Computed values

DFT (r2SCAN) predicts that Ti2InSb3 [P-4m2] has a density ρ of 7.284 g/cm^3, a mean NN distance of 2.895 Å, a cell length a of 3.955 Å, a c lattice constant of 8.394 Å and a mean distance between the indium site and the 8 closest atoms of 2.894 Å.